Simulation summary

Q: What does PBEsol give for ZrSi2C3 (space group Pmm2, No. 25)?
A: The frequency of the lowest Γ-point optical mode (negative values denote imaginary frequencies) is 89.87 cm-1.

Task: estimate the rVV10 result for Ge3Ga3Sb3Se2S (space group P31m, No. 157).
Answer: incompressibility 33 GPa